DFT results

With r²SCAN+rVV10 with HSE06 band edges, we obtain for Im-3m Ta(111) on P-1 In4Sn3O12(001) (remark: this method failed a lab check: a barrier's change between two metals on one substrate) a barrier height ΦBn of -0.387 eV and a barrier height ΦBp of 3.17 eV. Calculations on a cubic Rh (111)/trigonal Ba3MgNb2O9 (11-20) junction with r²SCAN+rVV10 yield a d_min (film–substrate) of 2.03 Å and an interface dipole of 1.52 eV.